Simulation summary

Formula & Symmetry & Case & Theory & Remark & Result \\
\hline
Pb4S2SeTe & R-3m, rhombohedral & ordered, space group R-3m, 40% unlike pairs & DFT-HSE06 & - & theoretical band-gap energy 0.9 eV \\
Mn2Fe9Co & P-6m2 & -3% uniaxial strain along [0001] & PET-OMat-S (machine-learned potential) & - & cell volume per atom 10 Å3/atom \\
W5SiN6 & P3m1, trigonal & - & DFT-PBEsol & without LO-TO splitting & highest phonon wavenumber at q = 0 (without LO–TO splitting) 958 cm^-1 \\
GeSn2 & P-3m1, trigonal & - & DFT-r2SCAN & - & E_f 0.1 eV per atom \\